Task: estimate the HSE06 result for KBr (R-3m) (-2.4% biaxial strain in the (111) plane).
Answer: calculated widest gap near the Fermi level 5.539 eV and calculated gap between filled and empty levels 5.539 eV
As measured, unstrained KBr (Fm-3m) has a band gap of 7.5 eV.

Q: What does PBEsol give for NaLi2F3 (P21/m)?
A: The calculated widest gap near the Fermi level is 7.371 eV and the calculated gap between filled and empty levels is 7.371 eV.